Rb$_3$CuCd$_2$Cl$_9$ in C2/m / r2SCAN+U+rVV10 / chlorine 3p occupation number per atom: 5.7 / occupied Cl 3p band center relative to the valence band maximum: -1.63 eV
Rb$_3$KAu$_6$S$_5$ in P31m / r2SCAN+rVV10 / sulfur 3p occupation number per atom: 4.8 / occupied S 3p band center relative to the valence band maximum: -2.65 eV
C$_5$H$_8$O$_5$ in C2 / r2SCAN+rVV10 / carbon 2p occupation number per atom: 2.4 / occupied C 2p band center relative to the valence band maximum: -5.09 eV / hydrogen 1s occupation number per atom: 0.6 / occupied H 1s band center relative to the valence band maximum: -5.23 eV / oxygen 2p occupation number per atom: 4.6 / occupied O 2p band center relative to the valence band maximum: -3.60 eV
Pa$_2$AsN$_2$ in P-3m1 / r²SCAN / arsenic 4p occupation number per atom: 3.5 / arsenic 4p band centre (filled states only, Fermi level at zero): -2.60 eV / nitrogen 2p occupation number per atom: 3.7 / nitrogen 2p band centre (filled states only, Fermi level at zero): -4.13 eV
Li6AlSb3 in P21/m / r²SCAN / aluminum 3p occupation number per atom: 2.1 / antimony 5s occupation number per atom: 1.6 / occupied Sb 5s band center relative to the valence band maximum: -8.94 eV / antimony 5p occupation number per atom: 4.5 / occupied Sb 5p band center relative to the valence band maximum: -1.92 eV
3R-indium zinc sulfide / r2SCAN+rVV10 / zinc 3d occupation number per atom: 10 / occupied Zn 3d band center relative to the valence band maximum: -5.88 eV / indium 5s occupation number per atom: 0.9 / occupied In 5s band center relative to the valence band maximum: -7.32 eV / indium 5p occupation number per atom: 1.5 / sulfur 3p occupation number per atom: 4.8
Gd$_3$Pt$_2$In$_3$ in P-62m / r²SCAN / gadolinium 5d occupation number per atom: 2.1 / gadolinium 5d band centre (filled states only, Fermi level at zero): -2.65 eV / gadolinium 4f occupation number per atom: 7.1 / gadolinium 4f band centre (filled states only, Fermi level at zero): -5.31 eV / platinum 5d occupation number per atom: 9.0 / platinum 5d band centre (filled states only, Fermi level at zero): -3.44 eV
Ca$_3$Au$_2$Sn$_3$ in Cmcm / r²SCAN / gold 5d occupation number per atom: 9.7 / gold 5d band centre (filled states only, Fermi level at zero): -4.90 eV / tin 5s occupation number per atom: 1.6 / tin 5s band centre (filled states only, Fermi level at zero): -7.34 eV / tin 5p occupation number per atom: 3.6 / tin 5p band centre (filled states only, Fermi level at zero): -2.33 eV
Rb2RaO2 in P21/c / r2SCAN+rVV10 / rubidium 4p occupation number per atom: 6.0 / occupied Rb 4p band center relative to the valence band maximum: -11.04 eV / oxygen 2p occupation number per atom: 5.4 / occupied O 2p band center relative to the valence band maximum: -0.82 eV
BaZnGeSe4 in Ama2 / r2SCAN+rVV10 / germanium 4p occupation number per atom: 2.3 / selenium 4p occupation number per atom: 4.8 / occupied Se 4p band center relative to the valence band maximum: -1.73 eV
KHg₂RhCl₈ in P1̄ / r2SCAN+rVV10 / chlorine 3p occupation number per atom: 5.5 / occupied Cl 3p band center relative to the valence band maximum: -2.48 eV
Co$_3$VSe$_2$S$_2$ in Cmm2 / r²SCAN / sulfur 3p occupation number per atom: 4.6 / occupied S 3p band center relative to the valence band maximum: -4.44 eV
C$_8$H$_{12}$Br$_2$O in P-1 / r2SCAN+rVV10 / carbon 2p occupation number per atom: 2.9 / occupied C 2p band center relative to the valence band maximum: -4.49 eV / hydrogen 1s occupation number per atom: 0.7 / occupied H 1s band center relative to the valence band maximum: -4.77 eV / oxygen 2p occupation number per atom: 4.4 / occupied O 2p band center relative to the valence band maximum: -3.16 eV
YPd$_5$Sn$_2$ in Immm / r²SCAN / tin 5p occupation number per atom: 2.5 / tin 5p band centre (filled states only, Fermi level at zero): -3.43 eV
BaUSi2O8 in Cmcm / r²SCAN / barium 5p occupation number per atom: 5.9 / occupied Ba 5p band center relative to the valence band maximum: -10.75 eV / uranium 6d occupation number per atom: 1.7 / occupied U 6d band center relative to the valence band maximum: -3.13 eV / uranium 5f occupation number per atom: 2.6 / occupied U 5f band center relative to the valence band maximum: -1.50 eV
Y2GaAlGe in Pmmn / r²SCAN / yttrium 4d occupation number per atom: 2.0 / yttrium 4d band centre (filled states only, Fermi level at zero): -2.03 eV / gallium 4s occupation number per atom: 1.1 / gallium 4s band centre (filled states only, Fermi level at zero): -6.32 eV / gallium 4p occupation number per atom: 2.4 / gallium 4p band centre (filled states only, Fermi level at zero): -2.11 eV
Y$_3$AgAl$_2$ in P4/mmm / r²SCAN / yttrium 4d occupation number per atom: 2.2 / yttrium 4d band centre (filled states only, Fermi level at zero): -1.94 eV / silver 4d occupation number per atom: 9.7 / silver 4d band centre (filled states only, Fermi level at zero): -5.18 eV / aluminum 3p occupation number per atom: 2.3 / aluminum 3p band centre (filled states only, Fermi level at zero): -2.03 eV
LiPaNpO$_6$ in P-31c / r²SCAN / neptunium 5f occupation number per atom: 3.6 / occupied Np 5f band center relative to the valence band maximum: -1.65 eV / oxygen 2p occupation number per atom: 4.6 / occupied O 2p band center relative to the valence band maximum: -2.47 eV
Na$_3$BiPu$_2$Te$_6$ in C2/m / r2SCAN+rVV10 / tellurium 5s occupation number per atom: 1.7 / occupied Te 5s band center relative to the valence band maximum: -10.33 eV / tellurium 5p occupation number per atom: 4.6 / occupied Te 5p band center relative to the valence band maximum: -1.87 eV
D022 titanium trialuminide / r²SCAN / titanium 3d occupation number per atom: 3.1 / titanium 3d band centre (filled states only, Fermi level at zero): -1.43 eV / aluminum 3p occupation number per atom: 2.2 / aluminum 3p band centre (filled states only, Fermi level at zero): -3.53 eV
La$_2$Cu$_4$Ge$_3$As in P4mm / r²SCAN / lanthanum 5d occupation number per atom: 2.3 / lanthanum 5d band centre (filled states only, Fermi level at zero): -2.98 eV / lanthanum 4f occupation number per atom: 0.2 / lanthanum 4f band centre (filled states only, Fermi level at zero): -2.00 eV / copper 3d occupation number per atom: 9.7 / copper 3d band centre (filled states only, Fermi level at zero): -3.53 eV
LaNi2 in C2/m / r²SCAN / lanthanum 5d occupation number per atom: 2.4 / lanthanum 5d band centre (filled states only, Fermi level at zero): -2.39 eV / lanthanum 4f occupation number per atom: 0.2 / lanthanum 4f band centre (filled states only, Fermi level at zero): -1.75 eV / nickel 3d occupation number per atom: 8.9 / nickel 3d band centre (filled states only, Fermi level at zero): -1.87 eV
Pd$_4$Ge in Cmmm / r²SCAN / palladium 4d occupation number per atom: 9.3 / palladium 4d band centre (filled states only, Fermi level at zero): -2.73 eV / germanium 4s occupation number per atom: 1.4 / germanium 4s band centre (filled states only, Fermi level at zero): -9.55 eV / germanium 4p occupation number per atom: 2.6 / germanium 4p band centre (filled states only, Fermi level at zero): -4.31 eV
AcPd$_2$Al$_3$ in P6/mmm / r²SCAN / aluminum 3p occupation number per atom: 2.2 / aluminum 3p band centre (filled states only, Fermi level at zero): -3.08 eV
Rb$_3$MgCd$_2$Br$_9$ in P-3m1 / r2SCAN+rVV10 / rubidium 4p occupation number per atom: 6.0 / occupied Rb 4p band center relative to the valence band maximum: -9.38 eV / cadmium 4d occupation number per atom: 10 / occupied Cd 4d band center relative to the valence band maximum: -7.34 eV / bromine 4p occupation number per atom: 5.7 / occupied Br 4p band center relative to the valence band maximum: -1.30 eV
Fr$_2$KInBi$_2$ in Ibam / r2SCAN+rVV10 / potassium 3p occupation number per atom: 6.0 / occupied K 3p band center relative to the valence band maximum: -14.82 eV / indium 5s occupation number per atom: 1.2 / occupied In 5s band center relative to the valence band maximum: -4.88 eV / indium 5p occupation number per atom: 1.9 / bismuth 6s occupation number per atom: 1.7
ordered Ni$_3$In$_{0.2}$Al$_{0.8}$ in P4/mmm / r²SCAN / nickel 3d occupation number per atom: 8.9 / nickel 3d band centre (filled states only, Fermi level at zero): -2.00 eV / indium 5s occupation number per atom: 1.3 / indium 5s band centre (filled states only, Fermi level at zero): -6.75 eV / indium 5p occupation number per atom: 2.4 / indium 5p band centre (filled states only, Fermi level at zero): -4.17 eV
ScTiSnC in P6$_3$mc / r²SCAN / carbon 2p occupation number per atom: 3.4 / carbon 2p band centre (filled states only, Fermi level at zero): -2.96 eV
CaAc2InN in P4/mmm / r2SCAN+rVV10 / actinium 6d occupation number per atom: 1.9 / actinium 6d band centre (filled states only, Fermi level at zero): -1.88 eV / actinium 5f occupation number per atom: 0.3 / actinium 5f band centre (filled states only, Fermi level at zero): -2.01 eV / indium 5s occupation number per atom: 1.2 / indium 5s band centre (filled states only, Fermi level at zero): -5.10 eV
Ga(NH$_3$)F$_3$ in Aem2 / r2SCAN+rVV10 / hydrogen 1s occupation number per atom: 0.4 / occupied H 1s band center relative to the valence band maximum: -4.61 eV / fluorine 2p occupation number per atom: 5.6 / occupied F 2p band center relative to the valence band maximum: -1.62 eV
HfRh$_2$P$_2$ in P-3m1 / r²SCAN / hafnium 5d occupation number per atom: 3.2 / hafnium 5d band centre (filled states only, Fermi level at zero): -3.36 eV / rhodium 4d occupation number per atom: 8.2 / rhodium 4d band centre (filled states only, Fermi level at zero): -3.48 eV / phosphorus 3p occupation number per atom: 3.5 / phosphorus 3p band centre (filled states only, Fermi level at zero): -5.19 eV
CaBi$_4$ in C2/c / r2SCAN+rVV10 / bismuth 6s occupation number per atom: 1.9 / bismuth 6s band centre (filled states only, Fermi level at zero): -10.90 eV / bismuth 6p occupation number per atom: 3.4 / bismuth 6p band centre (filled states only, Fermi level at zero): -2.66 eV